Computed values

Crystal & Symmetry & Theory & Remark & Formation energy per atom [eV/atom] \\
\hline
LaRuSi$_3$ & I4mm & r²SCAN & - & -0.73 \\
HfV$_2$Ga$_4$ & I4/mmm & WC & doubtful: it includes the strain energy of another functional's geometry & -0.39 \\